Calculated properties

With GGA-PBEsol, we obtain for Cs4Pd2Te3Se (Pm) (remark: doubtful: the cell and its end members may not have kept one structure) an energy relative to the composition-weighted average of Cs2PdTe2 and Cs2PdSe2 in their Pbam forms of 5.849 meV per atom. With PBEsol+DMFT, we obtain for Fe4PtPd (F-43m) a highest long-lived on-site d-electron moment in the paramagnetic (PM) phase of 1.998 μB and a largest equal-time local magnetic moment of any d shell of 2.456 μB. Calculations on Pt substituting for Ir (site 1 of 2) in Ti2MnIr2NiAl2 (P-4m2) (1 in 8) with HSE yield an electronic density of states near the Fermi level (within about 0.4 eV) of 0.228 states/eV per atom. Calculations on a Pt2AuAg8(001) slab (C2/m) (thickness t = 18.3 Å) with HSEsol yield an electronic density of states near the Fermi level (within about 0.2 eV) of 0.242 states/eV per atom. With r²SCAN, we obtain for neutral antisite titanium on the vanadium sublattice (Ti_V) in Ti2VB2 (P4/mbm) (supercell of 30 atoms) an average outward relaxation of the first-neighbor shell around the defect of 0.025 Å and a largest displacement magnitude among host-lattice atoms of 0.033 Å. Calculations on arsenic-site antimony (Sb_As) (site 3 of 3) in TeAs2 (P-3m1) (substituted fraction x = 1/42) with HSE06+D3(BJ) yield a theoretical E_LUMO − E_HOMO of 0.000 eV. Calculations on Sr4RuO6 (R-3c) with r²SCAN yield a mass density of 5.557 g/cm3, an avg. NN distance r_NN of 2.231 Å, a lattice parameter a of 9.806 Å, a length of lattice vector c of 11.79 Å and an average distance between Ru and its 6 nearest neighbours of 2.047 Å. Calculations on SrRh3Zn2 (P6/mmm) with GGA-PBEsol yield a compression modulus of 132 GPa. With HSE, we obtain for the neutral hydrogen interstitial (H_i) in MgCd4SeTe4 (Cm) (supercell of 30 atoms) a theoretical maximum bandgap in the neighbourhood of the Fermi energy of 1.203 eV, a total magnetic moment per cell of 1 μB and a largest atomic spin magnetic moment of 0.140 μB. With GGA-PBEsol, we obtain for copper-site zinc (Zn_Cu) (8-fold site) in CuFeSb (R3m) (substituted fraction x = 1/8) an electronic density of states near the Fermi level (within about 0.4 eV) of 0.632 states/eV per atom, a spin polarization near the Fermi level of -17.08 %, a total magnetic moment per cell of 17.26 μB and a largest atomic spin magnetic moment of 2.620 μB. Calculations on ScAuZnIn (F-43m) with optB88-vdW yield a theoretical bandgap energy of 0.0 eV. Calculations on a Sc2Te3(001) slab (Fddd) (thickness t = 6.1 Å) with HSE yield a theoretical bandgap energy of 1.4 eV. With HSE06+D3(BJ), we obtain for a sheet of W2Mo3S9Se (Cm) (2 layers) a theoretical direct band gap of 2.048 eV and a reciprocal of the direction-averaged inverse hole effective mass of 0.932 m0. Calculations on the (11-20) surface of Co3Pd2Ni3 (R3m) (6.4 Å film) with r²SCAN+rVV10 yield an electronic density of states near the Fermi level (within about 0.2 eV) of 0.844 states/eV per atom, a spin polarization near the Fermi level of -63.36 % and a largest atomic spin magnetic moment of 2.145 μB. With r²SCAN, we obtain for the (100) surface of MgPtIn (I4mm) (15.6 Å film) an avg. NN distance r_NN of 2.739 Å, a slab thickness between the outermost nuclei of 14.11 Å and a smallest interatomic separation of 2.657 Å. Calculations on an ordered Rb0.8K0.2I(001) slab (I4/mmm) (thickness t = 18.1 Å) with r²SCAN yield an ionization potential of 5.9 eV. Calculations on Y5CN4 (R-3m) with HSE yield a theoretical bandgap energy of 0.0 eV. With r²SCAN, we obtain for phosphorus-site selenium (Se_P) in wurtzite-derived Mg2PN3 (substituted fraction x = 1/6) a total magnetic moment per cell of 1 μB and a largest atomic spin magnetic moment of 0.356 μB. With r²SCAN+rVV10, we obtain for Zr4C2SiSn (P-6m2) an electronic density of states near the Fermi level (within about 0.4 eV) of 0.354 states/eV per atom. Calculations on a MgBe2P2(11-20) slab (P-3m1) (thickness t = 9.1 Å) with GGA-PBEsol yield a surface formation energy of 1.0 J m⁻². Calculations on NbMoSe3Te (Imm2) with TASK yield an electronic density of states near the Fermi level (within about 0.4 eV) of 0.448 states/eV per atom. Calculations on a ScTlGeCl6(11-20) slab (P312) (thickness t = 6.7 Å) with HSEsol yield a theoretical direct band gap of 4.633 eV. With HSE, we obtain for a neutral missing lanthanum atom (v_La) (next to 1 La, 12 Rh and 3 Sr) in SrLa3Rh8 (R3m) (36-atom simulation cell, with respect to the elemental phases) (remark: doubtful: it includes the strain energy of another functional's geometry) a ΔE_f of 2.9 eV. Calculations on zinc-site silver (Ag_Zn) (next to 3 Au, 4 Pt and 5 Zn) in Pt2AuZn6 (C2/m) (substituted fraction x = 1/24) with r²SCAN yield a lattice parameter a of 8.522 Å, a unit-cell edge length b of 3.882 Å, a length of lattice vector c of 8.259 Å, an average bond length at the dopant site (12 nearest neighbors) of 2.797 Å and a relative variation of the volume per atom of 0.878 %. Calculations on neutral antisite tin on the rhodium sublattice (Sn_Rh) in La3Rh2PtSn3 (P31m) (supercell of 27 atoms) with BEEF-vdW yield an electronic density of states near the Fermi level (within about 0.4 eV) of 0.414 states/eV per atom. Calculations on an Ir2Si(010) slab (Pnma) (thickness t = 4.0 Å) with GGA-PBEsol yield a workfunction of 5.2 eV. Calculations on Ir substituting for Si in Si2N2O (Cmc21) (1 in 24) with HSE yield a ΔE_sub of 8.4 eV. With r²SCAN, we obtain for a neutral Al vacancy (14-fold site) in Rh2CoAl3 (P4/mmm) (24-atom cell) an electronic density of states near the Fermi level (within about 0.4 eV) of 0.258 states/eV per atom, a total magnetic moment per cell of 0.087 μB, a largest atomic spin magnetic moment of 0.055 μB and a spin polarization near the Fermi level of 1.43 %. With GGA-PBEsol, we obtain for Mg4SnTeSe4 (Cm) a formation energy per atom of -0.9 eV per atom. Calculations on TiTa3O6 (R-3) with HSE yield a theoretical maximum bandgap in the neighbourhood of the Fermi energy of 1.270 eV and a theoretical E_LUMO − E_HOMO of 1.270 eV. With HSE, we obtain for TiIr2Ga (P4/mmm) an electronic density of states near the Fermi level (within about 0.4 eV) of 0.285 states/eV per atom. Calculations on O substituting for N (site 2 of 3) in Hf4Zr2CN5 (C2/m) (1 in 15) with HSE yield an electronic density of states near the Fermi level (within about 0.4 eV) of 0.236 states/eV per atom.